DFT results

gaseous ZnCl2; PBE0-D3(BJ); distance from the central Zn to the ligand Cl atom 2.066 angstrom; intrinsic atomic orbital partial charge on the central zinc 1.34 e; QTAIM charge on the central Zn 1.11 e
gaseous ZnCl(OAc), name: (acetato)chlorozinc; ωB97X-D3(BJ); Zn–Cl separation 2.102 angstrom; distance from the zinc centre to a ligand oxygen atom 2.017 angstrom; angle Cl-Zn-O 147 °; θ(O–Zn–O) 66 °
the reactant complex of the gas-phase abstraction ZnCl2 + SiH3 → ZnCl + SiH3Cl, doublet; ωB97X-D3(BJ); length of the Zn–Cl bond that is cleaved in the reaction 2.13 angstrom; bond order (Mayer) of the Zn–Cl bond broken on going from reactants to products 1.02; r(Si–Cl) for the bond made in the reaction 3.47 angstrom; Mayer bond order for the silicon–chlorine bond established in the course of the reaction 0.05
gaseous ZnCl(OH)⁻, doublet, anion of: chloro(hydroxo)zinc; ωB97X-D3(BJ); Zn–Cl separation 2.319 angstrom; Zn–O separation 1.895 angstrom; angle Cl-Zn-O 113 °